AuGaSe₂ (gold gallium selenide) [P4₂/m] / DFT (PBEsol) / compression modulus: 10 GPa
Cu₃Rh₄Ge₂ (copper rhodium germanide) [P-3m1] / DFT-LDA / computed band gap E_g: 0.0 eV